First-principles data

one Cr atom on free-standing monolayer 1H-MoS2 with a vacancy of one Mo and three of its S neighbours (cut from the upper face) | r²SCAN+rVV10 (remark: not checked against measurements; leaving the opening costs more) | top-to-bottom penetration barrier (E_b) from the as-landed adsorbed state 0.19 eV | crossing barrier from the lower face to the upper face, with the landed adatom as initial state 0.08 eV